Simulation summary

According to r2SCAN+rVV10, the reaction PH3(g) + H* → PH2* + H2(g) (exchange with a surface group; the two bonds swap partners) at a surface Si atom on hydrogen-terminated Si(001)-2×1 surface, in-plane strain +1.5% (positive = tensile) (2.44 nm² cell) (remark: not checked against measurements) has an adsorption energy before reaction (negative if bound) of -0.22 eV, an energy change on going from the separated reactants to the separated products of -0.27 eV, a reaction energy to the adsorbed product state, referenced to the separated reactants, before desorption of -0.29 eV and a ΔE_des of the gaseous product of 0.03 eV.
According to ωB97M-V//ωB97X-D3(BJ), the gas-phase dissociation Ta(NtBu)H2⁺ → Ta(NtBu)H⁺ + H (remark: not checked against measurements) has an energy of dissociation at 0 K of 2.94 eV.
At the ωB97M-V without VV10//ωB97X-D3(BJ) level, gaseous GaMe(AsH3) (name: (arsine)(methyl)gallium) (remark: not checked against measurements) shows an electronic contribution to the mean static polarizability of 13.8 Å^3.
According to PBEsol + non-self-consistent spin-orbit coupling on rescaled r2SCAN geometries, a self-supporting film (orientation (100), thickness 0.77 nm) of iridium (space group Fm3̄m) (4 atomic layers, with 6.7 N atoms/nm² adsorbed in an ordered layer on the top face, 300 K, current along [011]) (remark: not checked against measurements) has a width-normalized ballistic conductance of 11.6 G₀/nm, a conductance per unit cross-section in the ballistic limit of 1.17 ×10¹⁵ S/m², a ballistic conductance per area normalized to the bulk value of 0.603, a CRTA conductivity divided by the bulk value at identical τ of 0.353 and a ballistic conductance relative to the clean film along the same crystal direction of 0.627.
According to B2GP-PLYP-D3(BJ)//ωB97X-D3(BJ), the gas-phase dissociative electron attachment e⁻ + SiF(NMe2) → Si(NMe2)⁻ + F (remark: not checked against measurements; a ground state's spin is unsure) has a thermochemical threshold Eth(0 K) of 6.21 eV.
At the harmonic transition-state theory on RPBE//rev-vdW-DF2 level, SiH₃OC(CH₃)(CHC(CH₃)(O))(ads) → SiH₂OC(CH₃)(CHC(CH₃)(O))(ads) + H(ads) on Rh(111) (remark: a lower, chelated state may have been missed; the path may rise further; the barrier may be far too high, as the path may not begin at the reactant's lowest pose; it probably has a faster way to split; only an estimate, as no saddle converged; a reactant or product has no intact minimum; further bonds break past the saddle; the reactant is unbound in this method, so this means little) shows a log10 of the forward rate constant in s⁻¹ at 200 °C of 13.0, a log10 of the forward rate constant in s⁻¹ at 300 °C of 13.1 and a log10 of the forward rate constant in s⁻¹ at 400 °C of 13.1.
According to rev-vdW-DF2//r2SCAN+rVV10, the reaction O(surface) + Cl2(g) → 2 Cl(surface) + 1/2 O2(g) on Cl-substituted rutile SnO₂(110) (initially bare, 4.7 O/nm² replaced, 2 Cl per O) (1.29 nm² cell) (remark: not checked against measurements; sensitive to the slab's thickness) has an integral reaction energy at this coverage, averaged from zero coverage of -0.80 eV.
At the DFT-HSE06 level, Pt at an interstitial site (Ptᵢ) in alpha-quartz silica (remark: a lower state may be missing; this method missed its lab check on levels) shows a zero-phonon line for electron capture in charge state +1 of 4.23 eV, a Franck-Condon shift dFC for capture of an electron by a center of charge +1 of 1.50 eV, an average phonon energy for electron capture in charge state +1 of 64 meV, a classical electron capture barrier ΔEb (initial charge +1) of 1.25 eV, a luminescence peak if a centre of charge +1 captures an electron radiatively of 2.74 eV and a PL band width W(300 K) for electron capture by the +1 state of 0.79 eV.
According to DFT-r2SCAN, an O atom (bonded to 3 In and 1 Zn; 3.78 Å from the defect) at an O vacancy (charge +2; the missing O was bonded to 4 In; nearest metals In at 2.1 Å, In at 2.2 Å, In at 2.6 Å, In at 2.9 Å and In at 3.5 Å) in amorphous phase of In-Ga-Zn-O with 2:1:1 cation stoichiometry (remark: such values missed their lab check; a learned potential made the glass) has a ¹⁷O quadrupolar coupling constant C_Q of -3.19 MHz and a η (EFG) of 0.38.
According to r2SCAN+rVV10, rearranged, initially bare β-Si₃N₄(0001) with 2.7 N/nm² each replaced by 3 Cl (1.50 nm² cell) (remark: a rebuilt layer, which a real surface needn't reach; from a provisional projection) has a back-bond strength as mean ICOHP before modification, Si–N bonds that stay intact at surface Si bonding to 1 added Cl of -7.54 eV and a mean ICOHP of the intact Si–N back bonds after modification, for surface Si bonded to 1 added Cl of -7.95 eV.
According to scalar-relativistic r2SCAN, an isolated neutral Pb–Bi atom pair (lowest electronic state found) has an energy separation of the two lowest-lying electronic configurations found at an internuclear distance of 0.45 Å of 0.25 eV, an energy separation of the two lowest-lying electronic configurations found at an internuclear distance of 0.5 Å of 0.40 eV, an energy separation of the two lowest-lying electronic configurations found at an internuclear distance of 0.8 Å of 0.60 eV, an energy separation of the two lowest-lying electronic configurations found at an internuclear distance of 0.9 Å of 0.33 eV, an energy separation of the two lowest-lying electronic configurations found at an internuclear distance of 2.2 Å of 0.73 eV and an energy separation of the two lowest-lying electronic configurations found at an internuclear distance of 2.4 Å of 0.18 eV.
According to r2SCAN+rVV10, a top La atom (originally bonded to 8 Cl) carrying 1 hfac (the surface has 1 Cl fewer) on LaCl3(10-10) (1.96 nm² cell) has a Bader partial charge on the lanthanum atom of 2.18 e, a total ligand charge by Bader partitioning of -0.76 e, an outward atomic displacement of La of 0.05 Å, a minimum La-surface bond length of 2.90 Å and a residual coordination number of the La atom to the surface of 7.
According to DFT-r2SCAN, a Zn atom (bonded to 5 O; 3.76 Å from the defect) at an O vacancy holding one H (charge -1; as H on metal; the missing O was bonded to 3 In and 1 Ga; nearest metals Ga at 2.0 Å, In at 2.2 Å, In at 2.3 Å, In at 2.7 Å and In at 3.0 Å) in amorphous InGaZnO4 of low density (5.53 g/cm³) (remark: not checked against measurements; a learned potential made the glass; metals trap two of the electrons, and in HSE06 such forms are almost never as stable as charge +1; without the cell's charged background, about 0.2 eV higher per unit of positive charge; with the core hole its sign may differ) has a Zn 1s binding energy shift in the initial-state approximation, relative to the Zn mean in the pristine film of -0.25 eV and a ΔEB(Zn 1s, initial state) with respect to the same site in the defect-free cell of -0.08 eV.
According to r2SCAN+rVV10 with PBEsol's Born charges and ε∞, Ti-site-substituted BaTiO₃ in the perovskite structure (4 Zr per 8 f.u.) (one quasi-random cell, stress-free, space group Cc, pseudocubic axes a ≤ b ≤ c, single domain at 0 K and fixed strain) (remark: this method missed its lab check; the cell is polar, so this may be a frozen ferroelectric's response) has a large-signal εr (E ∥ c, ±1 MV/cm) of 67.0, an induced dipole moment per unit volume at 1 MV/cm along +c or −c, whichever is dielectrically stiffer of 5.21 μC/cm², a charged energy density at 1 MV/cm along c, in the less polarisable sense of 2.44 J/cm³, a polarization change ΔP from 0 to 1 MV/cm along the softer of the ±c directions of 6.49 μC/cm² and an energy storage density at 1 MV/cm in the softer direction along the c axis of 3.14 J/cm³.
At the LAK on r2SCAN geometries level, an H atom (of a hydroxyl; nearest O at 0.974 and 2.04 Å; its O has Ga at 1.89 Å (which has 4 O), Ga at 1.95 Å (5 O)) at interstitial H (charge -1; as a hydroxyl; nearest metals Ga at 2.5 Å, Ga at 2.5 Å, Ga at 2.6 Å, Ga at 2.7 Å and Ga at 2.7 Å) in amorphous Ga₂O₃ (a-Ga₂O₃) (remark: such values missed their lab check, which had only other elements; a learned potential made the glass; metals trap two of the electrons, and in HSE06 such forms are almost never as stable as charge +1; includes a lasting rearrangement of the glass) shows a ²H quadrupolar coupling constant (C_Q) of 0.265 MHz and a η (EFG) of 0.10.
According to DFT-HSE06, a Sb substitutional on Si (Sb_Si) in sinoite (disilicon dinitride oxide) (charge 0, spin 1/2, about C1 symmetry, nucleus: N with 2 Si at 1.71 to 1.72 Å and 1 Sb at 2.02 Å, 2.02 Å from the atom with the most spin) has a smallest-magnitude principal value of the ¹⁴N hyperfine tensor of 6.17 MHz, an intermediate-magnitude principal value of the ¹⁴N hyperfine tensor of 6.36 MHz, an A(¹⁴N) principal value (largest in magnitude) of 9.39 MHz and a core-polarization contribution to the ¹⁴N isotropic hyperfine coupling constant of -0.63 MHz.
At the PBEsol with a finer k-mesh on r2SCAN+rVV10 geometries level, an orthorhombic (Pca2_1) Hf₀.₅Zr₀.₅O₂(001) ferroelectric capacitor with W(110) electrodes at zero bias (8 cation planes thick, ordered alloy, bcc W strained to fit the film, abrupt single-domain model, polarization counted from cubic fluorite, with Y in place of all the outermost cations and 1/2 O removed for each outermost cation at its top interface, at the top electrode) (remark: the same calculation in r2SCAN+rVV10 missed its lab check; includes any change in the interface's bonding) shows a change in electron Schottky barrier height on polarization reversal (P away from minus toward the electrode) of 1.43 eV.
At the HSE06-D3//r2SCAN+rVV10 level, HfF₄ adsorbed on the hydrogen-terminated Si₀.₅Ge₀.₅(100) surface with a (2×1) dimer reconstruction and a single H on each dimer atom (coverage 0.82 per nm², intact) (remark: not checked against measurements; one random arrangement of the alloy) shows an Ead (negative values indicate attraction to the surface) of -0.64 eV.
At the B2GP-PLYP-D3(BJ)//ωB97X-D3(BJ) level, gaseous Zn(OEt) (name: ethoxozinc) (remark: not checked against measurements) shows a vertical IE of 8.27 eV, a vertical EA of 1.39 eV, an EA (adiabatic) of 1.65 eV and a VDE of the anion of 1.88 eV.
According to r2SCAN+rVV10, an unsupported 6-cation-layer slab model of the (112̄0) surface of α-Al₂O₃ (corundum, R3̄c) (indexed on a 4.8 × 4.8 × 13.0 Å cell, at -2% biaxial strain, bare) (remark: not checked against measurements) has a specific surface energy (mean of both faces, relative to the equally strained crystal) of 2.5 J/m^2, an energy relative to the bulk α (corundum, R-3c) phase without strain of 477.5 meV per cation, an energy of the equally strained crystal that it was cut from relative to the bulk α (corundum, R-3c) phase without strain of 30.4 meV per cation and an abs. face-to-face vacuum-level offset of 0.00 eV.
According to ωB97M-V//ωB97X-D3(BJ), the gas-phase ion-pair formation e⁻ + CuF(OH) → Cu(OH)⁺ + F⁻ + e⁻ (remark: not checked against measurements) has a thermochemical threshold Eth(0 K) of 9.74 eV.
According to CCSD(T)//ωB97X-D3(BJ), the gas-phase dissociative ionization e⁻ + CrO2HEt → Cr(O)HEt⁺ (rearranged) + O + 2 e⁻ (remark: not checked against measurements; a large triples correction) has a thermochemical threshold Eth(0 K) of 12.52 eV.
According to LAK on r2SCAN geometries, an O atom (bonded to 1 In and 2 Zn; 3.65 Å from the defect) at an O vacancy holding one H (charge +1; as H on metal; the missing O was bonded to 1 In, 1 Ga and 2 Zn; nearest metals Ga at 1.7 Å, In at 2.2 Å, Zn at 2.9 Å, Zn at 3.0 Å and Zn at 3.0 Å) in amorphous phase of In-Ga-Zn-O with 3:1:2 cation stoichiometry (remark: such values missed their lab check; a learned potential made the glass; includes a lasting rearrangement of the glass) has a ¹⁷O quadrupolar coupling constant C_Q of 2.23 MHz.
At the RPBE//rev-vdW-DF2 level, the surface reaction MoO₂(a) → MoO(a) + O(a) on the Si termination of tetragonal MoSi₂(112) in the presence of 12.1 preadsorbed O atoms per nm² (1.24 nm² cell) (remark: this method puts whole depositions too far uphill; the surface itself rearranges; the layer rearranges into a higher form than its reference, and a lower one may exist; an adsorbed atom has sunk below the surface; the layer has a lower arrangement that the search missed; may include a further rebuilding of the surface; the products may have a lower form, or attract) shows a reaction energy relative to isolated adsorbed species, without coadsorbate interactions of 0.33 eV.
According to LC-ωPBE-D3(BJ)/SMD//B3LYP-D4, aqueous-phase Ge–H bond breaking induced by OH⁻ in the GeH(SiH₃)F–H cluster representing SiGe (3 further explicit waters, etchant at 1 mol/L, associative path) (remark: this method missed its lab check; no saddle was found, so a constrained structure stands in for it) has a Gibbs free energy change at 25 °C from the separated reactants to transition state 1 (Ge-O bond-forming step) of 41.3 kJ/mol.
At the PBE0-D3(BJ)//ωB97X-D3(BJ) level, the gas-phase dissociation CFCl2Br → CFClBr + Cl (remark: not checked against measurements) shows a BDE at 0 K of 3.09 eV.
According to ωB97M-V//PBE0-D3(BJ), the gas-phase reaction As(CF3)Cl2 → AsCl2 + CF3 has a bond dissociation enthalpy, ΔH_298 of 238.7 kJ/mol, a reaction Gibbs free energy at 298 K and 1 bar of 185 kJ/mol, a reaction Gibbs free energy at 500 K and 1 bar of 148 kJ/mol and a reaction Gibbs free energy at 700 K and 1 bar of 111 kJ/mol.
At the HISS + transition-state theory with a kT/h prefactor level, an O vacancy near the interface of SiO2 on Si(001) (model 2) (5.0 Å into the amorphous SiO2 from interface 1, total charge +1, reaction: Si-H-Si → Si-Si + H on a nearby anion) (remark: one path at one site in one model; not checked against measurements) shows a log10 of the forward rate constant (s⁻¹) from the ZPE-corrected barrier at 125 °C of -20.2 and a log10 of the forward rate constant (s⁻¹) from the ZPE-corrected barrier at 400 °C of -6.4.
At the r2SCAN+rVV10 level, w-Al₀.₆₇Sc₀.₃₃N:Lu with Lu at 4.17% of cation sites (stress-free, one quasi-random Al30Sc16Lu2N48 cell, uniform polarization reversal through the layered hexagonal structure) (remark: this method missed its lab check; real films switch at far lower fields) shows a homogeneous-switching coercive field from the path's steepest slope, forward of 11.7 MV/cm and an intrinsic coercive field from the maximum slope of the switching path, backward of 12.0 MV/cm.
According to r2SCAN + defect scattering theory, an Al self-interstitial (Alᵢ) in Al-Y compound Al₂Y (space group Fd3̄m) (remark: not checked against measurements; a host atom left its site as it relaxed) has a dρ_0/dc (c → 0) of 35.9 μΩ cm per at.%.
According to PBEsol + Boltzmann transport with a constant mean free path, the Hf-Ni-Al compound HfNiAl (space group P6̄2m) (r2SCAN structure) (remark: the same calculation in r2SCAN missed its lab check; so anisotropic that a polycrystal's value can lie far from the mean) has an apparent carrier concentration from the magnitude of the mean Hall coefficient at 295 K of 0.210 ×10²² cm⁻³.
At the DFT-HSE06 level, a Bi substitutional on Si (Bi_Si) in 4H-silicon carbide (space group P6₃mc) (on the 2b site with 4 C neighbours at a mean 1.89 Å) shows a dNN(Bi–C) at q = +1 of 2.13 Å and a bismuth displacement from the lattice site in the +1 charge state of 0.00 Å.